With DD-PBE0 on HSE06 geometries, we obtain for the Zn_Sn–H_i center in tetragonal rutile SnO2 (charge 0, spin 1/2, about C1 symmetry, nucleus: Sn with 6 O at 2.05 to 2.08 Å, 4.8 Å from the atom with the most spin) (remark: the isotropic part lacks core polarization) an isotropic ¹¹⁹Sn hyperfine coupling constant A_iso of 12.2 MHz and an anisotropic ¹¹⁹Sn hyperfine coupling constant b (A∥ = a + 2b) of -0.84 MHz.